First-principles data

Crystal & Method & Remark & Result \\
\hline
amorphous La88Sr12 oxide & DFT (r2SCAN) & a learned potential made the glass & static dielectric constant 24.0 \\
amorphous Hf59Sc41 oxide & DFT (r2SCAN) & a learned potential made the glass & static dielectric constant 20.4 \\
amorphous Si-Al-O-N (cation ratio Si:Al = 70:30, N/(N+O) = 0.3) & DFT (r2SCAN) & a learned potential made the glass & static dielectric constant 6.36 \\
amorphous HfLaMgO$_{x}$ (Hf:La:Mg = 78:17:5) & r²SCAN with HSE06's shift & a learned potential made the glass & computed Tauc gap 5.37 eV; refractive index at 633 nm 2.075 \\
amorphous In–Ge–Se (19 at.% In, 38 at.% Ge and 43 at.% Se) & r²SCAN with HSE06's shift & a learned potential made the glass & refractive index at 1550 nm 3.975 \\
amorphous Co–Hf–Zr–B (56 at.% Co, 12 at.% Hf, 8 at.% Zr and 24 at.% B) & DFT (r2SCAN) & a learned potential made the glass & density 9.251 g/cm³; mean bond length 2.514 Å; formation energy -0.183 eV/atom \\
amorphous B70Mg22Si8 oxynitride with 20% N & r²SCAN with HSE06's shift & a learned potential made the glass & computed Tauc gap 5.06 eV; refractive index at 633 nm 1.610 \\
amorphous Zr-La-O-N (cation ratio Zr:La = 54:46, N/(N+O) = 0.11) & r²SCAN with HSE06's shift & a learned potential made the glass & computed Tauc gap 3.81 eV; refractive index at 633 nm 2.206 \\
amorphous TaHfTiO$_{x}$ (Ta:Hf:Ti = 72:20:8) & r²SCAN with HSE06's shift & a learned potential made the glass & computed Tauc gap 4.66 eV; refractive index at 633 nm 2.086 \\
amorphous gallium indium zinc oxide (Ga$_{0.36}$In$_{0.36}$Zn$_{0.28}$O$_{1.36}$) & r²SCAN+rVV10 & a learned potential made the glass & density 6.022 g/cm³; Young's modulus 109 GPa; mean coordination of the cations 4.86; mean bond length 2.027 Å; formation energy -1.82 eV/atom \\
amorphous Ge–Sb–Te (5 at.% Ge, 11 at.% Sb and 84 at.% Te) & r²SCAN+D3 & a learned potential made the glass & formation energy 0.0699 eV/atom \\
amorphous ZrLaHfO$_{x}$ (Zr:La:Hf = 66:19:15) & r²SCAN with HSE06's shift & a learned potential made the glass & computed Tauc gap 5.22 eV; refractive index at 633 nm 2.123 \\
amorphous InSnWGaO$_{x}$ (In:Sn:W:Ga = 50:25:18:7) & r²SCAN with HSE06's shift & a learned potential made the glass & computed Tauc gap 3.10 eV; refractive index at 633 nm 2.063 \\
amorphous Zn-In-O (cation ratio Zn:In = 80:20) & r²SCAN with HSE06's shift & a learned potential made the glass & refractive index at 633 nm 2.141 \\
amorphous Ge–Te–Se (14 at.% Ge, 71 at.% Te and 15 at.% Se) & r²SCAN+rVV10 & a learned potential made the glass & density 5.350 g/cm³; Young's modulus 17.9 GPa; mean coordination 2.40; mean bond length 2.678 Å; formation energy 0.0409 eV/atom \\
amorphous Si-La-Y-O-N (cation ratio Si:La:Y = 57:37:6, N/(N+O) = 0.38) & DFT (r2SCAN) & a learned potential made the glass & static dielectric constant 14.7 \\
amorphous Ge–Te (42 at.% Ge and 58 at.% Te) & r²SCAN with HSE06's shift & a learned potential made the glass & refractive index at 1550 nm 4.822 \\
amorphous Al-Si-O-N (cation ratio Al:Si = 80:20, N/(N+O) = 0.44) & r²SCAN+rVV10 & a learned potential made the glass & density 3.115 g/cm³; Young's modulus 194 GPa; mean coordination of the cations 4.31; mean bond length 1.828 Å; formation energy -2.28 eV/atom \\
amorphous As27Ge21Si6Te46 & a learned potential & - & density 5.000 g/cm³; number density 31.41 atoms/nm³; mean coordination 2.872 \\
amorphous Al-Si-O-N (cation ratio Al:Si = 50:50, N/(N+O) = 0.3) & r²SCAN with HSE06's shift & a learned potential made the glass & computed Tauc gap 5.31 eV; refractive index at 633 nm 1.736 \\
amorphous GaInHfO$_{x}$ (Ga:In:Hf = 40:31:29) & DFT (r2SCAN) & a learned potential made the glass & static dielectric constant 15.6 \\
amorphous Hf-Si-Lu-O-N (cation ratio Hf:Si:Lu = 72:18:10, N/(N+O) = 0.11) & r²SCAN+rVV10 & a learned potential made the glass & density 8.355 g/cm³; Young's modulus 130 GPa; mean coordination of the cations 5.83; mean bond length 2.070 Å; formation energy -3.35 eV/atom \\
amorphous Ta67W33 oxide & r²SCAN with HSE06's shift & a learned potential made the glass & computed Tauc gap 4.17 eV; refractive index at 633 nm 2.035 \\
amorphous GaS (atomic ratio Ga:S = 30:70) & r²SCAN+rVV10 & a learned potential made the glass & density 2.927 g/cm³; Young's modulus 28.7 GPa; mean bond length 2.266 Å; formation energy -0.450 eV/atom \\
amorphous As–Sb–Te (12 at.% As, 31 at.% Sb and 57 at.% Te) & r²SCAN with HSE06's shift & a learned potential made the glass & refractive index at 1550 nm 4.985 \\
amorphous zirconium titanium oxide (Ti/(Zr+Ti) = 0.49) & r²SCAN with HSE06's shift & a learned potential made the glass & computed Tauc gap 4.21 eV; refractive index at 633 nm 2.292 \\
amorphous Si-Al-Ca-O-N (cation ratio Si:Al:Ca = 75:19:6, N/(N+O) = 0.65) & r²SCAN with HSE06's shift & a learned potential made the glass & computed Tauc gap 4.90 eV; refractive index at 633 nm 1.899 \\
amorphous B-Mg-Si-O-N (cation ratio B:Mg:Si = 49:27:24, N/(N+O) = 0.2) & r²SCAN with HSE06's shift & a learned potential made the glass & computed Tauc gap 5.83 eV; refractive index at 633 nm 1.600 \\
amorphous Ge–Sb–Te–Se (31 at.% Ge, 19 at.% Sb, 28 at.% Te and 22 at.% Se) & DFT (r2SCAN) & a learned potential made the glass & static dielectric constant 31.5 \\
amorphous HfLaO$_{x}$ (Hf:La = 79:21) & r²SCAN with HSE06's shift & a learned potential made the glass & computed Tauc gap 5.50 eV; refractive index at 633 nm 2.083 \\
amorphous TaZrAlO$_{x}$ (Ta:Zr:Al = 67:26:7) & r²SCAN+rVV10 & a learned potential made the glass & density 6.888 g/cm³; Young's modulus 102 GPa; mean coordination of the cations 5.76; mean bond length 1.998 Å; formation energy -3.18 eV/atom \\
amorphous In-Zn-O (cation ratio In:Zn = 86:14) & r²SCAN with HSE06's shift & a learned potential made the glass & refractive index at 633 nm 2.182 \\